Computed values

| Crystal | Space group | Case | Method | Remark | Result |
|---|---|---|---|---|---|
| an isolated pair of neutral Ca and Bi atoms | - | lowest electronic state found | scalar-relativistic r²SCAN | - | energy of the highest occupied orbital at an internuclear distance of 0.3 Å -4.06 eV; energy of the highest occupied orbital at an internuclear distance of 0.35 Å -4.32 eV; energy of the highest occupied orbital at an internuclear distance of 0.4 Å -2.82 eV; energy of the highest occupied orbital at an internuclear distance of 0.45 Å -2.78 eV; energy of the highest occupied orbital at an internuclear distance of 0.5 Å -2.81 eV; energy of the highest occupied orbital at an internuclear distance of 0.6 Å -3.05 eV |
| reaction Al(dmap)* → Al* + dmap* on Ni(111) | - | dmap: 1-dimethylamino-2-propoxide | rev-vdW-DF2 | DFT didn't follow the whole path | d_TS(Al-O), breaking bond 2.46 angstrom; imaginary frequency of the transition state (magnitude, rigid slab) 119 cm^-1; net Bader charge of the adsorbate at the transition state 0.37 e; zero-point vibrational energy correction to the forward reaction barrier -0.06 eV |
| bromellite (beryllium oxide) | - | In-for-Be substitution (InBe), net charge -1 per defect, number density 1 x 10^20/cm^3, scattering by free charge carriers excluded | r²SCAN + T-matrix and Boltzmann transport | this method missed its lab check on dopants that give free carriers; the defect's scattering is probably a little low | phonon thermal conductivity normal to the c-axis at room temperature 96.8 W/(m K); κ_ph(300 K) along c 106 W/(m K) |
| a single Ir adatom on Ru(0001) under 1.5% of biaxial tension | - | - | RPBE | the same calculation in r2SCAN+rVV10 missed its lab check on metal adatoms | adatom adsorption energy, E_ads = E(slab+atom) − E(slab) − E(atom) -5.586 eV |
| a-InGaZnO4 | - | O atom (bonded to 2 Ga and 1 Zn; 2.46 Å from the defect) at interstitial H (charge -1; as H on metal; nearest metals Zn at 1.6 Å, Ga at 1.9 Å, Zn at 2.7 Å, Zn at 3.0 Å and Zn at 3.6 Å) | r2SCAN | not checked against measurements; a learned potential made the glass; usually not the lowest form at this charge; without the cell's charged background, about 0.2 eV higher per unit of positive charge; with the core hole its sign may differ | initial-state O 1s core-level binding energy shift relative to the O average in the defect-free film 0.18 eV; initial-state contribution to the O 1s binding energy shift, referenced to the same atom with no defect present -0.26 eV |
| amorphous WO3 slab with a surface OH density of 4.1 per nm², modeling the native oxide on tungsten | - | reaction C2H3O2* + H* → AcOH at a full inhibitor layer of acetic acid (bound by AcOH + OH* → C2H3O2* + H2O; 3.4 per nm²), cell footprint 1.46 nm² | r²SCAN+rVV10 | one patch of a glass that a learned potential made | d_TS(H–O) of the bond formed in the reaction 1.17 angstrom; d_TS(O–H) of the bond cleaved in the reaction 1.26 angstrom; d_TS(O–W) of the bond cleaved in the reaction 1.99 angstrom; lower bound for the imaginary normal-mode frequency of the first-order saddle point 780 cm^-1; ΔE_ZPE‡ -0.06 eV |
| Ta3AlC2 MAX phase | - | at the r2SCAN equilibrium geometry | HSE06 | this method found a gap on its coarse mesh, which may be false | average Fermi velocity 5.67 ×10⁵ m/s |
| the aqueous cleavage of the In-N bond of [In(OH)3-NH2]⁻ (a cluster model of InN in an alkali) by H3PO4 | - | 3 further explicit waters, etchant at 1 mol/L, a path on which the metal first binds the new group | r²SCAN-D4/SMD//B3LYP-D4 | this method missed its lab check; the metal has fewer neighbors than in many solids, so may react far more easily than its film; the metal may hold too few waters; ωB97M-V's barriers on metals are below measured ones | ΔG‡ at 25 °C (maximum rise in G from the reactants or any prior minimum) 51.7 kJ mol⁻¹; log10 of the per-bond transition state theory rate in s⁻¹ at 25 °C in 1 M etchant 3.7 |
| low quartz (silica) | - | Ga-for-Si substitution (GaSi), charge 0, spin 1/2, about C1 symmetry, nucleus: O with 2 Si at 1.59 to 1.63 Å, 2.54 Å from the atom with the most spin | HSE06 | HSE06, which gave the structure, may spread the hole too far | a_iso(¹⁷O) -3.84 MHz; anisotropic part b of the ¹⁷O hyperfine interaction (A∥ = a_iso + 2b) -14.0 MHz; ¹⁷O quadrupole coupling constant -5.16 MHz; asymmetry of the EFG tensor 0.59; spin-up minus spin-down electron count in the atom's Voronoi cell 0.075 electrons; s-orbital spin population in the atom's PAW sphere 0.001 electrons |
| aluminum (Al) | Fm-3m | randomly located hydrogen interstitial defects (H_i), 2.9 defects per 100 lattice sites | r²SCAN on PBEsol geometries | - | approx. Al share of PDOS(E_F) 100 %; approx. H share of PDOS(E_F) 0.0 % |
| gaseous ZrH | - | name: zirconium monohydride | ωB97X-D3(BJ) | a ground state's spin is unsure | zero point energy (ZPE) 0.097 eV; vibrational frequency (harmonic) 1557 cm^-1 |
| Ti at the coincidence interface of Mo(110) with N-terminated TiN(111) | - | one solute atom per 0.98 nm², matched at 14:13 surface cells, rotated by 0.8°, TiN strained by 0.2% and -2.7% | r2SCAN | not checked against measurements; an idealized interface, with no sites tried inside the TiN; the fracture surfaces are metastable | ΔE_seg (free surface) for a solute moving from a bulk Mo substitutional site onto the Mo fracture surface, negative if bound -0.21 eV |